DFT results

Crystal & Symmetry & Theory & Result \\
\hline
Co2RhIr & P4mm & r²SCAN & plasma frequency 5.45 eV; rms Fermi velocity 3.57 ×10⁵ m/s; resistivity times mean free path 6.63 ×10⁻¹⁶ Ω m²; lowest plasma frequency 3.12 eV; highest plasma frequency 6.30 eV; resistivity times mean free path along best axis 4.95 ×10⁻¹⁶ Ω m² \\
CaIr$_{2}$Ga$_{5}$ intermetallic & Immm & r²SCAN & plasma frequency 4.44 eV; rms Fermi velocity 6.18 ×10⁵ m/s; resistivity times mean free path 16.1 ×10⁻¹⁶ Ω m²; lowest plasma frequency 3.88 eV; highest plasma frequency 5.37 eV; resistivity times mean free path along best axis 11.0 ×10⁻¹⁶ Ω m² \\
GaV$_{4}$C$_{2}$P & P-6m2 & r²SCAN & plasma frequency 3.15 eV; rms Fermi velocity 2.92 ×10⁵ m/s; resistivity times mean free path 16.3 ×10⁻¹⁶ Ω m²; lowest plasma frequency 1.92 eV; highest plasma frequency 3.61 eV; resistivity times mean free path along best axis 12.7 ×10⁻¹⁶ Ω m² \\
Sc4NiGa12 & Im-3m & r²SCAN & plasma frequency 3.28 eV; rms Fermi velocity 5.21 ×10⁵ m/s; resistivity times mean free path 26.9 ×10⁻¹⁶ Ω m² \\
InTe (indium telluride) & P4/m & r²SCAN+rVV10 & plasma frequency 2.45 eV; rms Fermi velocity 5.66 ×10⁵ m/s; resistivity times mean free path 49.7 ×10⁻¹⁶ Ω m²; lowest plasma frequency 0.77 eV; highest plasma frequency 4.10 eV; resistivity times mean free path along best axis 18.3 ×10⁻¹⁶ Ω m² \\
CaIr$_{2}$Zn$_{3}$ intermetallic & Cmcm & r²SCAN & plasma frequency 3.96 eV; rms Fermi velocity 5.06 ×10⁵ m/s; resistivity times mean free path 17.1 ×10⁻¹⁶ Ω m²; lowest plasma frequency 2.83 eV; highest plasma frequency 5.04 eV; resistivity times mean free path along best axis 11.8 ×10⁻¹⁶ Ω m² \\
VNiAs (vanadium nickel arsenide) & Pnma & r²SCAN & plasma frequency 0.89 eV; rms Fermi velocity 0.96 ×10⁵ m/s; resistivity times mean free path 68.1 ×10⁻¹⁶ Ω m²; lowest plasma frequency 0.56 eV; highest plasma frequency 1.11 eV; resistivity times mean free path along best axis 45.7 ×10⁻¹⁶ Ω m² \\
ZrTe$_{2}$ (zirconium telluride) & R-3m & r²SCAN+rVV10 & plasma frequency 1.85 eV; rms Fermi velocity 4.67 ×10⁵ m/s; resistivity times mean free path 72.0 ×10⁻¹⁶ Ω m²; lowest plasma frequency 0.78 eV; highest plasma frequency 2.20 eV; resistivity times mean free path along best axis 52.9 ×10⁻¹⁶ Ω m² \\
Bi$_{2}$AuO$_{5}$ (bismuth gold oxide) & P4/ncc & r²SCAN & plasma frequency 1.42 eV; rms Fermi velocity 1.65 ×10⁵ m/s; resistivity times mean free path 44.2 ×10⁻¹⁶ Ω m²; lowest plasma frequency 0.64 eV; highest plasma frequency 1.68 eV; resistivity times mean free path along best axis 32.3 ×10⁻¹⁶ Ω m² \\
NaTe6 & C2/c & r²SCAN+rVV10 & plasma frequency 4.46 eV; rms Fermi velocity 14.5 ×10⁵ m/s; resistivity times mean free path 36.0 ×10⁻¹⁶ Ω m²; lowest plasma frequency 0.34 eV; highest plasma frequency 7.68 eV; resistivity times mean free path along best axis 12.2 ×10⁻¹⁶ Ω m² \\
ScNiAl$_{5}$ intermetallic & P4/mmm & r²SCAN & plasma frequency 5.09 eV; rms Fermi velocity 7.55 ×10⁵ m/s; resistivity times mean free path 15.1 ×10⁻¹⁶ Ω m²; lowest plasma frequency 3.46 eV; highest plasma frequency 5.74 eV; resistivity times mean free path along best axis 12.2 ×10⁻¹⁶ Ω m² \\
Sr$_{2}$Ca$_{2}$Ga$_{3}$ intermetallic & C2/m & r²SCAN & plasma frequency 3.45 eV; rms Fermi velocity 4.81 ×10⁵ m/s; resistivity times mean free path 22.6 ×10⁻¹⁶ Ω m²; lowest plasma frequency 2.09 eV; highest plasma frequency 4.66 eV; resistivity times mean free path along best axis 14.2 ×10⁻¹⁶ Ω m² \\
Cs$_{3}$Y$_{2}$ThS$_{6}$ (cesium yttrium thorium sulfide) & C2/m & r²SCAN+rVV10 & plasma frequency 2.19 eV; rms Fermi velocity 4.13 ×10⁵ m/s; resistivity times mean free path 44.0 ×10⁻¹⁶ Ω m²; lowest plasma frequency 1.90 eV; highest plasma frequency 2.33 eV; resistivity times mean free path along best axis 39.7 ×10⁻¹⁶ Ω m² \\
YCuAl$_{2}$ intermetallic & R-3m & r²SCAN & plasma frequency 3.57 eV; rms Fermi velocity 3.96 ×10⁵ m/s; resistivity times mean free path 17.0 ×10⁻¹⁶ Ω m²; lowest plasma frequency 2.69 eV; highest plasma frequency 3.94 eV; resistivity times mean free path along best axis 14.6 ×10⁻¹⁶ Ω m² \\
PtF6 & Pnma & r²SCAN+rVV10 & plasma frequency 0.76 eV; rms Fermi velocity 0.54 ×10⁵ m/s; resistivity times mean free path 50.4 ×10⁻¹⁶ Ω m²; lowest plasma frequency 0.69 eV; highest plasma frequency 0.79 eV; resistivity times mean free path along best axis 47.1 ×10⁻¹⁶ Ω m² \\
Hf$_{3}$Ni$_{2}$RhGa$_{3}$ intermetallic & P-62m & r²SCAN & plasma frequency 2.89 eV; rms Fermi velocity 3.70 ×10⁵ m/s; resistivity times mean free path 22.9 ×10⁻¹⁶ Ω m²; lowest plasma frequency 1.18 eV; highest plasma frequency 4.72 eV; resistivity times mean free path along best axis 8.84 ×10⁻¹⁶ Ω m² \\
Pt2Zn & Pnma & r²SCAN & plasma frequency 3.84 eV; rms Fermi velocity 4.14 ×10⁵ m/s; resistivity times mean free path 15.9 ×10⁻¹⁶ Ω m²; lowest plasma frequency 3.37 eV; highest plasma frequency 4.08 eV; resistivity times mean free path along best axis 13.7 ×10⁻¹⁶ Ω m² \\
AuScTe2 & Amm2 & r²SCAN+rVV10 & plasma frequency 4.90 eV; rms Fermi velocity 11.3 ×10⁵ m/s; resistivity times mean free path 23.3 ×10⁻¹⁶ Ω m²; lowest plasma frequency 0.40 eV; highest plasma frequency 6.14 eV; resistivity times mean free path along best axis 14.7 ×10⁻¹⁶ Ω m² \\
CaAlGe (calcium aluminum germanide) & Pnma & r²SCAN & plasma frequency 3.63 eV; rms Fermi velocity 6.18 ×10⁵ m/s; resistivity times mean free path 25.0 ×10⁻¹⁶ Ω m²; lowest plasma frequency 2.30 eV; highest plasma frequency 4.26 eV; resistivity times mean free path along best axis 19.1 ×10⁻¹⁶ Ω m² \\
BaSrPdIn intermetallic & R3m & r²SCAN+rVV10 & plasma frequency 3.30 eV; rms Fermi velocity 4.41 ×10⁵ m/s; resistivity times mean free path 22.1 ×10⁻¹⁶ Ω m²; lowest plasma frequency 2.77 eV; highest plasma frequency 3.53 eV; resistivity times mean free path along best axis 19.4 ×10⁻¹⁶ Ω m² \\
FeCoGe₄ & I4/mcm & r²SCAN & plasma frequency 1.93 eV; rms Fermi velocity 2.46 ×10⁵ m/s; resistivity times mean free path 35.3 ×10⁻¹⁶ Ω m² \\
LaAl4 & Imma & r²SCAN & plasma frequency 3.92 eV; rms Fermi velocity 6.15 ×10⁵ m/s; resistivity times mean free path 21.6 ×10⁻¹⁶ Ω m²; lowest plasma frequency 2.95 eV; highest plasma frequency 5.13 eV; resistivity times mean free path along best axis 13.9 ×10⁻¹⁶ Ω m² \\
Ba$_{2}$PdPtGa$_{6}$ intermetallic & R-3m & r²SCAN & plasma frequency 2.39 eV; rms Fermi velocity 4.65 ×10⁵ m/s; resistivity times mean free path 44.6 ×10⁻¹⁶ Ω m²; lowest plasma frequency 2.35 eV; highest plasma frequency 2.46 eV; resistivity times mean free path along best axis 43.0 ×10⁻¹⁶ Ω m² \\
CaAu$_{12}$In$_{6}$ intermetallic & R-3 & r²SCAN & plasma frequency 4.77 eV; rms Fermi velocity 7.52 ×10⁵ m/s; resistivity times mean free path 17.3 ×10⁻¹⁶ Ω m²; lowest plasma frequency 4.45 eV; highest plasma frequency 5.34 eV; resistivity times mean free path along best axis 14.5 ×10⁻¹⁶ Ω m² \\